Calculated properties

Cd3SSe2 [Cm], neutral missing cadmium atom (site 1 of 6), supercell size: 36 atoms by r²SCAN+D3(BJ) (remark: doubtful: the moment doesn't fit the electron count, so bands are partly filled on this k-mesh) → net spin magnetisation per cell 1.183 μB, maximum atom-resolved spin moment 0.182 μB
cobalt blue (CoAl2O4), substitutional zinc on the cobalt site, site fraction 1/4 by PBEsol → net spin magnetisation per cell 3 μB, maximum atom-resolved spin moment 2.436 μB
AlIn2P2Sb [P3m1], substitutional ruthenium on the indium site (site 3 of 4), site fraction 1/12 by HSEsol (remark: doubtful) → net spin magnetisation per cell 0.500 μB, maximum atom-resolved spin moment 0.090 μB
GeSiO4 [C2221], In substituting for Ge, 1 in 4 by r2SCAN → net spin magnetisation per cell 1 μB, maximum atom-resolved spin moment 0.184 μB
MgO (magnesium oxide), neutral missing magnesium atom, supercell size: 32 atoms by LDA (remark: doubtful: the moment doesn't fit the electron count, so bands are partly filled on this k-mesh) → net spin magnetisation per cell 1.575 μB, maximum atom-resolved spin moment 0.151 μB
ordered ScIn0.5Al0.5O3 [R3], substitutional tin on the scandium site (site 2 of 2), site fraction 1/8 by LDA → net spin magnetisation per cell 0.926 μB, maximum atom-resolved spin moment 0.516 μB
Na4AsBr [I4/mmm], substitutional tellurium on the bromine site, site fraction 1/4 by PBE (remark: doubtful) → net spin magnetisation per cell 0.407 μB, maximum atom-resolved spin moment 0.049 μB
VCo2Li3O6 [C2/m], neutral missing oxygen atom (next to 1 Co, 3 Li and 2 V), supercell size: 24 atoms by PBEsol → net spin magnetisation per cell 3.999 μB, maximum atom-resolved spin moment 1.526 μB
zinc-blende aluminum nitride, substitutional cadmium on the aluminum site, site fraction 1/27 by PBE+D3 → net spin magnetisation per cell 0.998 μB, maximum atom-resolved spin moment 0.117 μB
cubic perovskite RbMnF3 [Pm-3m], Ga substituting for Mn, 1 in 8 by LDA → net spin magnetisation per cell 4 μB, maximum atom-resolved spin moment 4.314 μB
Pb3ZrTi2O9 [Pmm2], F substituting for O (site 2 of 6), 1 in 18 by PBEsol (remark: doubtful: the moment doesn't fit the electron count, so bands are partly filled on this k-mesh) → net spin magnetisation per cell 0.577 μB, maximum atom-resolved spin moment 0.135 μB
AlB3N2P2 [Cm], neutral P vacancy (3-fold site), 32-atom cell by r2SCAN → net spin magnetisation per cell 1 μB, maximum atom-resolved spin moment 0.138 μB
marcasite-type osmium diantimonide, substitutional niobium on the osmium site, site fraction 1/8 by r2SCAN → net spin magnetisation per cell 1 μB, maximum atom-resolved spin moment 0.585 μB
alpha-gallium oxide [R-3c], substitutional zinc on the gallium site, site fraction 1/16 by PBE → net spin magnetisation per cell 1 μB, maximum atom-resolved spin moment 0.101 μB
zinc-blende beryllium sulfide [F-43m], substitutional arsenic on the sulfur site, As doping level: 6.25% by mBJ (remark: doubtful) → net spin magnetisation per cell 1 μB
VF2 [P42/mnm], neutral C interstitial, 24-atom cell by LDA+U (remark: doubtful) → net spin magnetisation per cell 20 μB, maximum atom-resolved spin moment 2.770 μB
ordered Mg0.75Zn0.25S [P-6m2], substitutional lithium on the zinc site, site fraction 1/4 by HSEsol (remark: doubtful) → net spin magnetisation per cell 0.500 μB, maximum atom-resolved spin moment 0.035 μB
Na3SbSe3 [P213], neutral Sb vacancy, 28-atom cell by PBE → net spin magnetisation per cell 0.999 μB, maximum atom-resolved spin moment 0.192 μB
ordered Sn0.75Ge0.25O2 [Pmmm], neutral missing tin atom (site 1 of 3), supercell size: 24 atoms by LDA → net spin magnetisation per cell 3.999 μB, maximum atom-resolved spin moment 0.331 μB
tetragonal scheelite bismuth vanadate [I41/a], neutral missing bismuth atom, supercell size: 24 atoms by PBEsol (remark: doubtful: the moment doesn't fit the electron count, so bands are partly filled on this k-mesh) → net spin magnetisation per cell 0.554 μB, maximum atom-resolved spin moment 0.071 μB
ordered Na0.5Li0.5Ta0.5Nb0.5O3 [R3], neutral missing sodium atom, supercell size: 40 atoms by LDA (remark: doubtful: the moment doesn't fit the electron count, so bands are partly filled on this k-mesh) → net spin magnetisation per cell 0.824 μB, maximum atom-resolved spin moment 0.068 μB
ReNCl4 (rhenium nitride tetrachloride) [I4], neutral missing rhenium atom, supercell size: 24 atoms by r2SCAN → net spin magnetisation per cell 1 μB, maximum atom-resolved spin moment 0.463 μB
NaO3Cl [P-1], substitutional selenium on the chlorine site, site fraction 1/6 by PBEsol → net spin magnetisation per cell 1 μB, maximum atom-resolved spin moment 0.221 μB
ordered In0.8Al0.2P [Cm], neutral missing indium atom (site 4 of 4), supercell size: 30 atoms by PBE (remark: doubtful: the moment doesn't fit the electron count, so bands are partly filled on this k-mesh) → net spin magnetisation per cell 0.580 μB, maximum atom-resolved spin moment 0.141 μB
SnSi2Ge3 [Cm], Ta substituting for Sn, 1 in 5 by optB88-vdW → net spin magnetisation per cell 1 μB, maximum atom-resolved spin moment 0.738 μB
CaC2 [I4/mmm], neutral C vacancy, 48-atom cell by LDA (remark: doubtful: the moment doesn't fit the electron count, so bands are partly filled on this k-mesh) → net spin magnetisation per cell 2.148 μB, maximum atom-resolved spin moment 1.868 μB
InGaAl4P6 [C222], neutral P vacancy (next to 4 Al), 24-atom cell by rSCAN → net spin magnetisation per cell 1 μB, maximum atom-resolved spin moment 0.077 μB
TlAlPAs [R3m], Cd substituting for Tl (next to 1 As and 3 P), 1 in 8 by PBE (remark: doubtful) → net spin magnetisation per cell 0.491 μB, maximum atom-resolved spin moment 0.041 μB
Ga4AlSb5 [Cm], neutral Sb vacancy (site 3 of 5), 30-atom cell by r2SCAN (remark: doubtful) → net spin magnetisation per cell 0.333 μB, maximum atom-resolved spin moment 0.036 μB
rock-salt SrO [Fm-3m], Ag substituting for Sr, 25% Ag by TASK (remark: doubtful) → net spin magnetisation per cell 0.166 μB, maximum atom-resolved spin moment 0.049 μB
ZnAl6SiN8 [Pm], neutral Al vacancy (site 1 of 4), 32-atom cell by r2SCAN → net spin magnetisation per cell 3 μB, maximum atom-resolved spin moment 0.575 μB
AlSc2N3 [I4/mmm], neutral missing scandium atom, supercell size: 30 atoms by PBE (remark: doubtful: the moment doesn't fit the electron count, so bands are partly filled on this k-mesh) → net spin magnetisation per cell 0.526 μB, maximum atom-resolved spin moment 0.080 μB